r2SCAN+U run on F4 Fe1 Rb2 [I4/mmm, tetragonal] finished: first-neighbor distance r(Fe–F) = 2.01 Å, first-neighbor distance r(Rb–F) = 2.81 Å
r2SCAN run on Au1 Pt2 Y3 [Cmmm, orthorhombic] finished: first-neighbor distance r(Y–Pt) = 3.01 Å, first-neighbor distance r(Y–Au) = 3.05 Å
r2SCAN run on Ba6 Bi1 Ga2 [Immm, orthorhombic] finished: minimum Ga–Ga interatomic distance = 2.60 Å, first-neighbor distance r(Ba–Ga) = 3.33 Å, first-neighbor distance r(Ba–Bi) = 3.61 Å
r2SCAN run on Ag1 Au4 Pt4 [I4/mmm, tetragonal] finished: minimum Pt–Pt interatomic distance = 2.79 Å, minimum Au–Au interatomic distance = 2.83 Å, first-neighbor distance r(Ag–Au) = 2.84 Å
r2SCAN+rVV10 run on Au1 Sb3 [Cmmm, orthorhombic] finished: first-neighbor distance r(Au–Sb) = 2.81 Å
r2SCAN run on RbPbPO4 [P21/m] finished: first-neighbor distance r(P–O) = 1.53 Å, first-neighbor distance r(Pb–O) = 2.33 Å, first-neighbor distance r(Rb–O) = 2.90 Å
r2SCAN+rVV10 run on C3H6N2O [I4_1/a, tetragonal] finished: first-neighbor distance r(H–N) = 1.02 Å, first-neighbor distance r(C–H) = 1.09 Å, first-neighbor distance r(C–O) = 1.24 Å
r2SCAN run on Sb1 Zn2 Zr5 [I4/mcm, tetragonal] finished: minimum Zn–Zn interatomic distance = 2.64 Å, first-neighbor distance r(Zr–Zn) = 2.85 Å, first-neighbor distance r(Zr–Sb) = 3.01 Å
r2SCAN+rVV10 run on Ba1 Mg1 S3 Sr1 [Pnma, orthorhombic] finished: first-neighbor distance r(Mg–S) = 2.42 Å, first-neighbor distance r(Sr–S) = 2.94 Å, first-neighbor distance r(Ba–S) = 3.15 Å
r2SCAN run on Ni2Sn2Sb [P21/m] finished: first-neighbor distance r(Ni–Sn) = 2.56 Å, first-neighbor distance r(Ni–Sb) = 2.59 Å
r2SCAN run on La2Sc2Si2O [I4/mmm] finished: first-neighbor distance r(Sc–O) = 2.16 Å, first-neighbor distance r(La–O) = 2.82 Å, first-neighbor distance r(Sc–Si) = 2.91 Å
r2SCAN+rVV10 run on CsRb2KCl4 [P2/m] finished: first-neighbor distance r(Rb–Cl) = 3.22 Å, first-neighbor distance r(K–Cl) = 3.23 Å, first-neighbor distance r(Cs–Cl) = 3.36 Å
r2SCAN run on B2 Fe1 Ta1 [Pnma, orthorhombic] finished: minimum B–B interatomic distance = 1.79 Å, first-neighbor distance r(Fe–B) = 2.07 Å, first-neighbor distance r(Ta–B) = 2.41 Å
r2SCAN run on P1 Sn3 Y5 [P6_3/mcm, hexagonal] finished: first-neighbor distance r(Y–P) = 2.75 Å, first-neighbor distance r(Y–Sn) = 3.16 Å
r2SCAN+rVV10 run on Ag1 Cl6 K1 Th1 [P-31c, trigonal] finished: first-neighbor distance r(Th–Cl) = 2.70 Å, first-neighbor distance r(Ag–Cl) = 2.75 Å, first-neighbor distance r(K–Cl) = 3.07 Å
r2SCAN run on Ca1 Sc2 Se4 [Cmcm, orthorhombic] finished: first-neighbor distance r(Sc–Se) = 2.64 Å, first-neighbor distance r(Ca–Se) = 2.88 Å